First-principles data

Calculations on RbSiAsTe [P63mc] with r2SCAN yield a modulus of elasticity in shear of 12 GPa and a Young modulus of 31 GPa.
With r2SCAN, we obtain for Zn2Al7Zr21N33 [Cm] (wavelength: 555, thickness: 200) a b* color value (+ yellow, − blue) of -15, a metric chroma (C*) of 20, a planar-surface α_s of 60 %, a visible light transmittance of a film 200 nm thick of 5 %, a width of the hyperbolic energy window of 0.22 eV and a polarization-dependent reflectance difference (555 nm) of 1 points.
With r2SCAN, we obtain for MgIn6Te7 [R-3] a modulus of elasticity in shear of 19 GPa and a Young modulus of 50 GPa.
With HSE06, we obtain for LiAgCdSnSe2S2 [C2] a calculated direct gap E_g^dir of 1.99 eV.